{"compound": "ScAsSe2Te", "system": "sheet", "method": "HSE06 hybrid DFT", "calculated electronic band gap [eV]": 1.86}
{"compound": "monoclinic InAlSb2", "space_group": "Cm", "system": "+2% [010] uniaxial strain, lateral dimensions fixed", "method": "DFT-LDA", "calculated electronic band gap [eV]": 0.00}
{"compound": "tetragonal Ce2SbO2", "space_group": "I4/mmm", "system": "using the Ce2BiO2 cell parameters", "method": "revPBE", "total magnetic moment per atom [Bohr magnetons per atom]": 0.21}
{"compound": "CaCdBr4", "space_group": "C2/m", "method": "DFT-LDA", "conduction-band effective mass [mₑ]": 0.33}
{"compound": "ZrMo5N6", "space_group": "C2/m", "system": "+1.6% biaxial strain in the (001) plane", "method": "r2SCAN meta-GGA", "V/N [Å³ per atom]": 10.6}
{"compound": "orthorhombic IrCu", "space_group": "Cmmm", "method": "DFT (PBEsol)", "E_f [eV atom⁻¹]": 0.22}
{"compound": "cubic Pt3Al7", "space_group": "Im-3m", "method": "DFT-LDA", "lattice parameter a [Å]": 8.682, "density [g/cm^3]": 7.857, "mean nearest-neighbour distance [Å]": 2.537, "shortest bond length from Pt to its first coordination sphere [Å]": 2.522, "distance from platinum to the furthest atom in its first coordination sphere [Å]": 2.761}
{"compound": "BaCaTiO4", "space_group": "I4mm", "system": "+1.6% biaxial strain in the (100) plane, other dimensions held", "method": "DFT (PBEsol)", "mean nearest-neighbour distance [Å]": 2.124, "shortest bond length from Ba to its first coordination sphere [Å]": 2.538, "distance from barium to the furthest atom in its first coordination sphere [Å]": 2.844}
{"compound": "SnGeRhVS6", "system": "sheet", "method": "DFT (PBE)", "remark": "doubtful", "electron affinity [eV]": 3.87}
{"compound": "alpha-Ga4GeO8", "space_group": "C2/m", "method": "DFT (PBEsol)", "shortest bond length from Ga to its first coordination sphere [Å]": 1.825, "distance from gallium to the furthest atom in its first coordination sphere [Å]": 2.080}
{"compound": "W2S3Se", "system": "nanosheet", "method": "HSE06 hybrid DFT", "remark": "doubtful", "electron affinity [eV]": 3.56}
{"compound": "TiSnSe4", "system": "nanosheet", "method": "DFT (PBE)", "mean nearest-neighbour distance [Å]": 2.615, "thickness between the outermost atoms [Å]": 3.156, "lattice parameter a [Å]": 3.643, "b [Å]": 6.631, "mean bond length between the Ti site and its 6 nearest neighbours [Å]": 2.594}